Simulation summary

At the ωB97M-V//ωB97X-D3(BJ) level, the gas-phase reaction HfCp2Cl2 + Si(OSiH3)3 → HfCp2Cl + SiCl(OSiH3)3 (second reactant: a molecular model of an E′ centre, which is a threefold Si with an unpaired electron; surface modeled: silica) (remark: not checked against measurements; strong spin-orbit coupling is left out) shows an activation enthalpy at 298 K relative to the separated reactants on the doublet surface of 8.6 kJ/mol. According to r2SCAN, tetragonal Mo₅Si₃ in I4/mcm (W₅Si₃-type crystal, [001] tensile test, cell otherwise free to relax) has a lateral strain ε_lat normal to the plane containing the load axis and [100] at 1% longitudinal tensile strain of -0.2 %, a lateral strain ε_lat normal to the plane containing the load axis and [100] at 2.5% longitudinal tensile strain of -0.6 %, a lateral strain ε_lat normal to the plane containing the load axis and [100] at 5% longitudinal tensile strain of -1.1 % and a lateral strain ε_lat normal to the plane containing the load axis and [100] at 7.5% longitudinal tensile strain of -1.6 %. At the r²SCAN molecular dynamics level, the recoil ejection of AlF from the surface of (110) surface of aluminum, initially bare, with 8.9 fluorine atoms added per square nanometer (kick along the outward normal to the group AlF as a whole, which has 4 Al-F and 1 Al-Al bonds to the surface and whose Al lies 1.43 Å below the highest atom, 0.90 nm² cell at 0 K, one trajectory after a recoil of 11.63 eV) shows a kinetic energy of AlF along the surface normal at t = 83.23 fs of 1.44 eV, a kinetic energy of AlF along the surface normal at t = 106.87 fs of 0.95 eV, a kinetic energy of AlF along the surface normal at t = 136.94 fs of 0.44 eV, a kinetic energy of AlF along the surface normal at t = 190.98 fs of 0.11 eV and a kinetic energy of AlF along the surface normal at t = 262.85 fs of 0.07 eV. According to HSE06 on r²SCAN geometries, an O atom (bonded to 2 Ga and 1 Zn; 3.50 Å from the defect) at an O vacancy holding one H (charge +1; as H on metal; the missing O was bonded to 2 Ga and 2 Zn; nearest metals Ga at 1.7 Å, Ga at 2.2 Å, Zn at 2.5 Å, Zn at 2.5 Å and Zn at 2.9 Å) in non-crystalline Ga-Zn oxide of metal composition Ga:Zn = 2:1 (remark: such values missed their lab check; a learned potential made the glass) has a ¹⁷O NMR quadrupolar coupling parameter C_Q of 4.32 MHz. At the r²SCAN+rVV10//rev-vdW-DF2 level, the reaction CHCNH* → CHCN* + H* on Co/Si-terminated CoSi2(110) (remark: the same calculation in rev-vdW-DF2 missed its lab check) shows an activation barrier relative to the adsorbed reactant of 0.93 eV. According to CCSD(T)//ωB97X-D3(BJ), the gas-phase dissociative electron attachment e⁻ + SnMe(OMe)2 → SnMe(OMe) + OCH3⁻ (remark: not checked against measurements) has a 0 K thermochemical threshold energy of 0.32 eV. According to r²SCAN molecular dynamics, one impact of a neutral 5 eV Cl atom on free-standing single-layer hexagonal BN (incident along the normal, aimed at a point 0.1 Å from the highest B atom, on a line that passes 0.10 Å from B at the top and 1.38 Å from N at the top, slab at 0 K) (remark: not checked against measurements; an atom too slow to escape was removed all the same; one trajectory, not a mean) has a number of substrate bonds left broken of 0.00. According to r²SCAN+rVV10, the short-circuited Ru/wz-Al₀.₆₇Sc₀.₃₃N/Ru heterostructure with all layers (0001)-oriented (10 cation layers thick, ordered alloy with zigzag minority-cation chains, hcp Ru strained to match the film, single domain, abrupt interfaces) (remark: the same calculation in HSE06 missed its lab check) has an E_C − E_F at the interface that the polarisation points away from of 1.43 eV, an electron injection barrier at the electrode to which the polarization points of 1.75 eV, a hole Schottky barrier height with polarization pointing away from the interface of 1.90 eV and a Φ_p (P pointing toward the interface) of 1.57 eV.